Computed values

| Compound | Symmetry | Case | Functional | Remark | net spin magnetisation per cell [Bohr magnetons] | max. atomic spin moment ms [Bohr magnetons] |
|---|---|---|---|---|---|---|
| In₂AlAs₃ | I4̄m2 | neutral Alᵢ defect, 30 atoms/cell | DFT (r2SCAN) | doubtful | 0.491 | 0.023 |
| CaF2 | Fm-3m | S substituting for F, 1 in 16 | vdW-DF-cx | - | 1 | 0.464 |